Calculated properties

| compound | case | functional | remark | interfacial O–Ti contact density (O in the film, Ti in the electrode) [per nm²] | minimum distance between O in the film and Ti in the electrode [Å] | ⟨d⟩ of O(film)–Ti(electrode) contacts [Å] | interfacial Hf–Ti contact density (Hf in the film, Ti in the electrode) [per nm²] | minimum distance between Hf in the film and Ti in the electrode [Å] | ⟨d⟩ of Hf(film)–Ti(electrode) contacts [Å] |
|---|---|---|---|---|---|---|---|---|---|
| a shorted capacitor of polar (Pca21) Hf0.5Zr0.5O2 (001) between Ti-ended TiN(111) electrodes | 8 cation planes thick, ordered alloy, rock-salt TiN strained to fit the film, abrupt single-domain model, polarization counted from cubic fluorite, with Y in place of all the outermost cations and 1/2 O removed for each outermost cation at its top interface, polarized away from the top interface, at the interface that the polarization points toward | r²SCAN+rVV10 | not checked against measurements; the film became distorted at an interface; the film reconstructed here | 22.7 | 2.08 | 2.18 | 12.6 | 2.87 | 3.28 |